compound & space group & theory & result \\
\hline
LiPb$_3$SiSe$_4$Br$_3$ (10$\bar{1}$0) surface & P6$_3$, #173 & r2SCAN meta-GGA & VBM depth below vacuum 5.24 eV \\
NaMg$_3$AlTe$_5$ & P2$_1$3, #198 & a learned potential, on slabs that it relaxed and DFT didn't & weighted surface energy ⟨γ⟩ from the Wulff construction (slabs optimised with an ML potential, not with DFT) 0.38 J m-2; area fraction of the dominant facet family in the Wulff shape (MLIP-relaxed slabs, no DFT relaxation) 99 %; equilibrium crystal shape (ECS) flatness (slabs relaxed by ML potential, not DFT) 1; equilibrium crystal shape (ECS) elongation from MLFF-relaxed slabs without DFT relaxation 1; sphericity Ψ of the Wulff construction from slabs optimized with a machine-learned interatomic potential and not with DFT 0.91 \\
Hf$_2$Zr$_5$InC$_6$Sb & P3m1, #156 & r2SCAN meta-GGA & magnetic moment 0.00 μB/atom \\
LiNiSn & Pnma & r2SCAN meta-GGA & ΔH$_f$ -0.29 eV atom⁻¹ \\